Compound & Case & Method & Remark & Local s spin magnetization inside the PAW sphere [electrons] & p component of the local spin magnetization in the PAW sphere [electrons] & l = 2 spin population in the atom's PAW augmentation sphere [electrons] \\
\hline
reduced-density amorphous InGaZnO$_{4}$ (ρ = 5.24 g cm⁻³) & In atom (neighbours O at 2.06, 2.12, 2.13, 2.24, 2.27 and 2.60 Å; nearest metal Ga at 3.11 Å; 4.0 Å from the defect) at an O vacancy holding one H (charge 0; as H on metal; the missing O was bonded to 2 Ga and 1 Zn; nearest metals Ga at 1.8 Å, Ga at 2.0 Å, Zn at 2.3 Å, In at 3.4 Å and In at 3.9 Å) & LAK on r2SCAN geometries & a learned potential made the glass; it may ionize in a larger cell; this form is never the stable one in HSE06 & 0.002 & 0.000 & 0.000 \\